Simulation summary

interstitial O solute at the Σ33 (-2 -13 5)/(-3 -3 2) asymmetric grain boundary of bcc Mo, θ = 33.6°, site no. 47 of 90 in order of increasing energy from a machine-learning potential, 0.72 solutes per nm² / r²SCAN / shortest O–Mo interatomic distance 1.98 Å / Bader charge of the O solute -1.26 e / Voronoi volume of the O solute 11.3 Å^3
gaseous CuH, name: copper monohydride / r2SCAN-D4//ωB97X-D3(BJ) (remark: not checked against measurements) / VIE 9.46 eV / adiabatic IE 9.46 eV / vertical electron affinity (VEA) 0.56 eV / adiabatic EA 0.58 eV / vertical detachment energy of the anion 0.64 eV
anatase TiO2 (001) (bulk I41/amd, free-standing slab, 6 cation layers), in-plane lattice constants optimized, areas taken before relaxation, unpassivated / one-shot HSE06 on r2SCAN+rVV10 orbitals and geometries (remark: not checked against measurements; one-shot gaps come out too wide in this compound; the k-mesh can miss a band edge) / bulk-referenced electron affinity (average of the two surfaces) 4.11 eV
aqueous [Ge(HPO4)(OH)3]⁻ ion, tetrahedral, singlet, ligand bound by 1 phosphoryl O, protonated at phosphoryl O; ligand, in any protonation state: phosphate / B3LYP-D4/C-PCM with no outer waters / highest harmonic frequency 3771 cm^-1
bare Ru(0001), inhibitor layer of dichlorodimethylsilane (bound by SiMe2Cl2 → SiC2H5Cl2* + ½ H2), 1.57 nm² cell, 0.6 molecules per nm² / r2SCAN+rVV10 / van der Waals surface coverage 0.20 / diameter of the largest gap in the layer 9.8 Å / mean h_top of the molecules, measured from the surface 5.4 Å
[1-210]-tilt (10-16) symmetric grain boundary in hexagonal close-packed osmium / r²SCAN / radius of the largest interstitial hole, to the nearest nucleus 2.07 Å
a-InZnO (In:Zn = 1:2), O atom (bonded to 3 In and 1 Zn; 3.79 Å from the defect) at an O vacancy (charge 0; the missing O was bonded to 3 In and 1 Zn; nearest metals In at 1.2 Å, Zn at 2.1 Å, In at 2.3 Å, In at 3.1 Å and In at 3.2 Å) / r²SCAN (remark: such values missed their lab check; a learned potential made the glass; the structure isn't a minimum in HSE06) / ¹⁷O quadrupolar coupling constant C_Q 4.95 MHz / quadrupolar asymmetry parameter ηQ 0.12
a-InGaZnO (In:Ga:Zn = 1:3:2), O atom (bonded to 1 In, 1 Ga and 1 Zn; 3.25 Å from the defect) at interstitial H (charge +1; as a hydroxyl; nearest metals Ga at 2.3 Å, Zn at 2.4 Å, Zn at 2.7 Å, Zn at 2.7 Å and Ga at 3.2 Å) / r²SCAN (remark: such values missed their lab check; a learned potential made the glass) / ¹⁷O quadrupolar coupling constant C_Q 5.29 MHz / quadrupolar asymmetry parameter ηQ 0.20
a-SiO2 with an OH site density of 4.1 sites/nm², reaction O-H* + TiBr4 → O-TiBr3* + HBr, in-plane cell area 1.45 nm² / HSE06-D3(BJ)//r2SCAN+rVV10 (remark: not checked against measurements; one patch of a glass that a learned potential made; the slab has a lower form) / ΔE_rxn (separated reactants → adsorbed products) -0.52 eV / reaction energy to the fully separated products, referenced to the separated reactants -0.18 eV / energy required to desorb the gaseous product 0.35 eV
2H-WSe2 (P6_3/mmc, hexagonal), O_Se, 2H polytype, at the measured lattice, charge 0, atom: W with 1 O at 2.08 Å and 5 Se at 2.52 to 2.54 Å, 2.1 Å from the defect / HSE06 ΔSCF on r2SCAN geometries (remark: such values missed their lab check, which had only other elements) / ΔBE(W 4f) vs. defect-free bulk 0.30 eV
CpH adsorbed on Si-terminated Mo3Si(110) / optB88-vdW//rev-vdW-DF2 (remark: the same calculation in rev-vdW-DF2 missed its lab check) / adsorption energy E_ads (negative = bound) -1.23 eV / formation energy referenced to gas-phase CH4 and H2 4.74 eV
a-InGaZnO (In:Ga:Zn = 5:1:3), In atom (bonded to 6 O; 3.90 Å from the defect) at interstitial H (charge -1; as H on metal; nearest metals Zn at 1.7 Å, Zn at 1.8 Å, Zn at 1.9 Å, In at 3.3 Å and In at 3.3 Å) / HSE06 on r2SCAN geometries (remark: such values missed their lab check, which had only other elements; a learned potential made the glass; usually not the lowest form at this charge) / QCC C_Q for In-115 176 MHz
AlRh (Pm-3m, cubic), F bound to the Al vacancy, fluorine with 8 Rh and 6 Al in its coordination shell / r²SCAN / partial charge on fluorine from Bader analysis -0.74 e / F Bader volume 9.6 Å^3
substrate-free Hf0.5Zr0.5O2 film 4 cation layers thick, cut parallel to the (001) plane of the monoclinic P21/c crystal, alternating Hf/Zr atomic layers, clean surfaces / one-shot HSE06 on r2SCAN+rVV10 orbitals and geometries (remark: not checked against measurements; the k-mesh can miss a band edge) / depth of the valence band maximum below the higher of the two surface vacuum levels 8.12 eV / ionization energy of the surface with the lower vacuum level 8.07 eV / electron affinity (EA) at the higher-vacuum-level face 2.92 eV / EA (lower-vacuum-level face) 2.88 eV / calculated bandgap (counting any surface states) 5.20 eV
zinc-blende Ge0.5Si0.5, Cd_Ge / HSE06 (remark: a charge may not be stable) / free-to-bound emission linewidth at 300 K (electron capture in charge state 0) 0.21 eV
the asymmetric 51.7° grain boundary (6 -8 5)/(2 0 -1) (Σ25) in CsCl-type RuAl / PBEsol (remark: not checked against measurements) / grain boundary energy per unit area 1.69 J/m²
a regular Si-Si bond with added H and Cl near the interface of SiO2 on Si(001) (model 2), 1.9 Å into the Si from interface 1 / r²SCAN (remark: one site in one model; not checked against measurements) / passivation reaction energy (negative if exothermic) exchanging atoms with H2 molecules and Cl2 molecules (Fermi level at mid-gap of Si) -1.28 eV / passivation reaction energy (negative if exothermic) from HCl (Fermi level at mid-gap of Si) -0.31 eV
gaseous Ti(OMe)4(CO) / PBE0-D3(BJ) / dipole moment 0.77 D / energy of the highest occupied molecular orbital -7.60 eV / calculated frontier orbital energy gap 6.94 eV / zero-point correction 451.7 kJ mol⁻¹ / standard absolute molar entropy, 298 K 618 J/(mol K) / ω of the strongest IR band (harmonic) 1191 cm^-1
clean (-111)-oriented monoclinic HfO2 surface, surface Hf atom (bonded to 6 O, and to Cl of the adsorbate; 1.3 Å below the adsorbate-free surface's top heavy atom) beside intact adsorbed AlMe2Cl, surface coverage 0.76 nm⁻² / HSE06 ΔSCF on r2SCAN+rVV10 geometries (remark: its lab check passed, but had no case like this; its calibration, in a metal, may not carry over; less sure for a transition metal in a compound) / EB(Hf 4f7/2) (adsorbate-free surface E_vac = 0, calibrated to one experimental line) 21.69 eV
a-InGaO (In:Ga = 3:1), Ga atom (bonded to 4 O; 2.80 Å from the defect) at interstitial H (charge -1; as a hydroxyl; nearest metals Ga at 2.4 Å, Ga at 2.5 Å, In at 2.7 Å, Ga at 2.8 Å and In at 3.0 Å) / HSE06 on r2SCAN geometries (remark: such values missed their lab check; a learned potential made the glass; it may ionize in a larger cell; metals trap two of the electrons, and in HSE06 such forms are almost never as stable as charge +1; includes a lasting rearrangement of the glass) / quadrupole interaction constant C_Q of the ⁷¹Ga nucleus 20.5 MHz
amorphous InGaZnO4 with a low mass density of 5.24 g cm⁻³, In atom (bonded to 5 O; 3.68 Å from the defect) at an O vacancy (charge 0; the missing O was bonded to 1 Ga and 2 Zn; nearest metals Ga at 1.6 Å, Zn at 1.7 Å, Zn at 2.1 Å, Zn at 2.9 Å and Ga at 3.0 Å) / HSE06 on r2SCAN geometries (remark: such values missed their lab check, which had only other elements; a learned potential made the glass; includes a lasting rearrangement of the glass) / QCC C_Q for In-115 106 MHz
otherwise Cl-terminated Si(001)-(2×1), reaction SiH4(g) → SiH3* + H* (dissociative adsorption) at the two atoms of one dimer (bare Si and bare Si), in-plane supercell area 2.36 nm² / RPBE//r2SCAN+rVV10 (remark: not checked against measurements) / energy of adsorption before reaction, with negative values for bound states -0.02 eV / product energy referenced to the separated reactants -1.68 eV
a-InGaZnO (In:Ga:Zn = 2:1:1), O atom (bonded to 1 In, 1 Ga and 1 Zn; 2.71 Å from the defect) at an O vacancy holding two H (charge 0; as two H on metals; the missing O was bonded to 3 In and 1 Zn; nearest metals In at 2.0 Å, In at 2.2 Å, In at 2.3 Å, Zn at 3.1 Å and Ga at 3.6 Å) / r²SCAN (remark: not checked against measurements; a learned potential made the glass; with the core hole its sign may differ) / O 1s BE shift (initial state only) vs. mean O BE of the defect-free film 0.04 eV / O 1s binding energy shift in the initial-state approximation, relative to the same atom without the defect 0.42 eV
elementary step TiI4* + AlCl2* → AlCl2I* + TiI3* on Al-terminated Al3Ti(110) / harmonic transition-state theory on RPBE//rev-vdW-DF2 / log10 of the forward rate constant in site⁻¹ s⁻¹ at 200 °C and unit coverages 7.8 / log10 of the forward rate constant in site⁻¹ s⁻¹ at 300 °C and unit coverages 8.5 / log10 of the forward rate constant in site⁻¹ s⁻¹ at 400 °C and unit coverages 9.1 / log10(k_rev/s⁻¹) at 300 °C, per site at unit coverages 7.0
clean (010) face of orthorhombic NiSi (Pnma, shortest axis b), surface Ni atom (bonded to 4 Si, and to C and Ga of the adsorbate; 0.5 Å above the adsorbate-free surface's top heavy atom) beside intact adsorbed GaMe3, surface coverage 0.89 nm⁻² / r2SCAN ΔSCF on r2SCAN+rVV10 geometries (remark: its lab check passed, but had no case like this; the thin slab distorts; the surface is metastable, as it has a lower form; at best metastable, as a reacted form is lower) / Ni 2p3/2 relative binding energy (substrate line set to zero) -0.68 eV / initial-state contribution to the Ni 2p3/2 core-level shift relative to the substrate peak -0.60 eV / ΔBE_final(Ni 2p3/2) vs. substrate peak -0.08 eV
HfHF + H channel of gas-phase HfH2F dissociation / B2GP-PLYP-D3(BJ)//ωB97X-D3(BJ) (remark: not checked against measurements; a structure keeps a stray imaginary mode) / bond dissociation energy (BDE) at 0 K 3.20 eV
a-In2O3, In atom (with a share of the trapped electrons; neighbours O at 2.24, 2.24, 2.26, 2.32 and 2.41 Å; nearest metal In at 3.04 Å; 1.75 Å from the defect) at an O vacancy (charge 0; the missing O was bonded to 3 In; nearest metals In at 1.5 Å, In at 1.8 Å, In at 3.0 Å, In at 3.6 Å and In at 3.7 Å) / HSE06 ΔSCF on r2SCAN geometries (remark: not checked against measurements; a learned potential made the glass) / In 3d core-level shift (CLS) from the mean In binding energy in the pristine film -0.14 eV
a vacancy of S beside a vacancy of S across the layer in free-standing monolayer 1T-PtS2 / HSE06 (remark: may be a broken-symmetry spin state; such sites, shapes and spins missed their lab check) / net spin magnetic moment (q = 0) 0.0 μB
one Pd atom on free-standing pristine monolayer 1T-ZrS2, where it lands / r2SCAN+rVV10 / atoms-in-molecules (AIM) charge on Pd 0.05 e / Hirshfeld magnetic moment of Pd 0.00 μB / net spin magnetization 0 μB / minimum Pd–S distance 2.35 Å / minimum Pd–Zr distance 2.92 Å
a-InGaZnO (In:Ga:Zn = 3:1:2), O atom (bonded to 2 In and 1 Ga at 1.87 to 2.23 Å), defect-free, melt-quenched sample 3 / LAK on r2SCAN geometries (remark: such values missed their lab check; a learned potential made the glass) / ¹⁷O quadrupolar coupling constant C_Q 4.88 MHz
Al (Fm-3m, cubic), unsupported Ø 1.51 nm nanowire with [100] axial orientation, made, 45 atoms/cell / r²SCAN / density of states at the Fermi level 0.366 states/(eV atom)
gas-phase reaction TiCl3(NHiPr) → TiHCl3 + HN=CMe2 / PBE0-D3(BJ) / absolute value of the TS imaginary frequency 192 cm^-1 / transition-state C-H bond length (bond being broken) 1.969 Å / transition-state Ti-N bond length (bond being broken) 2.141 Å / TS Ti-H bond distance (bond being made) 1.697 Å